* Li<sub>2</sub>PbGeS<sub>3</sub>Se (Cmc2<sub>1</sub>, No. 36), Cm order with 39% unlike pairs: PET-OMat-S (machine-learned potential) largest normal-mode wavenumber at the simulation cell's Brillouin-zone center 386.4 cm⁻¹, energy relative to the Cm ordering with 50% unlike pairs 1.542 meV/atom
* Cr-Co-Sn compound Cr<sub>2</sub>Co<sub>3</sub>Sn<sub>2</sub> (R3m, No. 160), +1% biaxial strain in the (0001) plane: GGA-PBEsol average DOS within approximately ±0.2 eV of the Fermi level 1.069 states/eV per atom, spin polarization near E<sub>F</sub> 89.52 %, maximum atom-resolved spin moment 2.481 μ_B, strain energy E<sub>s</sub> 2.693 meV/atom, mean in-plane stress (negative in compression) 3.128 GPa
* YCu<sub>3</sub>P<sub>2</sub> (yttrium copper phosphide) (P-3m1, No. 164): r²SCAN mean atomic volume 14.9 Å^3/atom
* AtIBr<sub>2</sub> (Cmc2<sub>1</sub>, No. 36): rVV10 lowest zone-center optical phonon frequency (negative if imaginary) 21.72 cm⁻¹
* NaLi<sub>3</sub>Au<sub>4</sub>Br<sub>8</sub> (sodium lithium gold bromide) (R-3m, No. 166): LDA calculated lowest direct bandgap 2.507 eV
* Magnéli phase W<sub>18</sub>O<sub>49</sub>, -0.75% biaxial strain in the (001) plane: BLYP average DOS within approximately ±0.4 eV of the Fermi level 0.185 states/eV per atom
* SiO<sub>2</sub> (I-42d, No. 122), at 6 GPa: HSE a-axis lattice constant 4.566 Å, unit-cell parameter c 7.269 Å, volumetric mass density 2.633 g/cc, average nearest-neighbor distance 1.607 Å, O-site bond length averaged over the 2 nearest neighbours 1.607 Å; vs lab value: SiO2 (phase not stated) at ambient pressure: density = 2.65 g/cm³ (crystalline)
* Ti-Pt-Ni-Ga compound TiPtNiGa (F-43m, No. 216): r²SCAN mean atomic volume 14.0 Å^3/atom
* Ta2Nb7 (C2/m), at 4 GPa: r²SCAN+rVV10 average DOS within approximately ±0.2 eV of the Fermi level 1.332 states/eV per atom
* AgAlGeO<sub>4</sub> (I-4, No. 82), I-4 order with 33% unlike pairs: MACE-MPA-0 (machine-learned potential) mean atomic volume 15.1 Å^3/atom
* SnHgS2 (P-3m1): HSE calculated bandgap energy 0.38 eV
* Zr-Sc-Pt-Cd compound ZrSc<sub>2</sub>Pt<sub>3</sub>Cd<sub>3</sub> (Amm2, No. 38): r²SCAN+D3(BJ) formation enthalpy -0.80 eV per atom
* Cu2BiAlSe4 (I-42m): PBE0 calculated bandgap energy 1.54 eV
* W<sub>3</sub>VCrN<sub>5</sub> (tungsten vanadium chromium nitride) (R3m, No. 160), at 1.5 GPa: PBEsol+DMFT (remark: not the ground state) largest long-lived d-shell local moment in the paramagnetic state 2.687 μ_B, largest unscreened (instantaneous) d-shell local moment 2.942 μ_B
* MnOF (P4<sub>1</sub>2<sub>1</sub>2, No. 92): PBEsol+DMFT (remark: not the ground state) largest long-lived d-shell local moment in the paramagnetic state 3.933 μ_B, largest unscreened (instantaneous) d-shell local moment 4.004 μ_B
* Au-Mn compound Au<sub>6</sub>Mn<sub>5</sub> (Immm, No. 71): PBEsol+DMFT largest long-lived d-shell local moment in the paramagnetic state 3.813 μ_B, largest unscreened (instantaneous) d-shell local moment 3.905 μ_B
* N-Nb<sub>2</sub>O<sub>5</sub> (C2/m, No. 12), -2.4% biaxial strain in the (001) plane: HSE a-axis lattice constant 27.97 Å, b lattice parameter 3.694 Å, unit-cell parameter c 17.66 Å, volumetric mass density 4.683 g/cc, average nearest-neighbor distance 1.833 Å, shortest center-to-vertex distance in the O coordination polyhedron 1.732 Å; vs lab value: unstrained Nb2O5 (phase not stated): density = 4.55 g/cm³
* InGa3P2Sb2 (Cmm2), +3% uniaxial strain along [100]: r²SCAN a-axis lattice constant 8.558 Å, b lattice parameter 8.355 Å, unit-cell parameter c 5.843 Å, volumetric mass density 5.004 g/cc, average nearest-neighbor distance 2.505 Å, shortest center-to-vertex distance in the Sb coordination polyhedron 2.615 Å
* Al<sub>5</sub>PAs<sub>3</sub>Sb (C2, No. 5), C2 order with 50% unlike pairs: HSE mean atomic volume 23.6 Å^3/atom
* Co<sub>2</sub>CrGaO<sub>6</sub> (cobalt chromium gallium oxide) (R3, No. 146), +1.6% biaxial strain in the (0001) plane, other dimensions held: GGA-PBEsol average nearest-neighbor distance 1.930 Å, shortest center-to-vertex distance in the Cr coordination polyhedron 1.951 Å, longest center-to-vertex distance in the Cr coordination polyhedron 1.975 Å
* In<sub>2</sub>GaTeSe<sub>2</sub> (Cm, No. 8), -1% uniaxial strain along [100]: r²SCAN+D3(BJ) calculated lowest direct bandgap 0.830 eV
* Fe-Cu-Pt-Ni compound Fe<sub>3</sub>CuPtNi<sub>7</sub> (Pmmm, No. 47): PET-OMat-S (machine-learned potential) formation enthalpy -0.09 eV per atom
* hexagonal Ti4InSiC2 (No. 187): PET-OMAD-S (machine-learned potential) lowest zone-center optical phonon frequency (negative if imaginary) 78.53 cm⁻¹
* Be-Fe compound Be<sub>5</sub>Fe (F-43m, No. 216), no spin: GGA-PBEsol calculated bandgap energy 0.00 eV
* BaSeBr (Immm): MS1 formation enthalpy -2.01 eV per atom
* B2PAs (R3m), +1.2% biaxial strain in the (10-10) plane: HSE calculated lowest direct bandgap 3.589 eV, direction-averaged hole mass m<sub>h</sub> (harmonic mean) 0.253 m₀
* TiNbGaC (titanium niobium gallium carbide) (P-6m2, No. 187): GGA-PBEsol lowest zone-center optical phonon frequency (negative if imaginary) 89.21 cm⁻¹
* Co-Ni-Ga compound CoNi<sub>2</sub>Ga (P4/mmm, No. 123): PBEsol+DMFT largest long-lived d-shell local moment in the paramagnetic state 0.882 μ_B, largest unscreened (instantaneous) d-shell local moment 1.572 μ_B, quasiparticle mass renormalization 2.236
* TiSnPtSe<sub>6</sub> (titanium tin platinum selenide) (P3m1, No. 156), +2% uniaxial strain along [1-100]: HSE12s (remark: doubtful) calculated bandgap energy 0.30 eV
* YRu (Pm-3m), -2.25% uniaxial strain along [111], other dimensions held: SevenNet-l3i5 (machine-learned potential) strain energy E<sub>s</sub> 4.307 meV/atom, uniaxial stress σ (positive in tension) -3.133 GPa
* Ga<sub>8</sub>N<sub>4</sub>As<sub>3</sub>Sb (P3m1, No. 156): r²SCAN formation enthalpy -0.10 eV per atom
* HfMo<sub>2</sub>N<sub>2</sub> (hafnium molybdenum nitride) (Immm, No. 71): r²SCAN mean atomic volume 12.0 Å^3/atom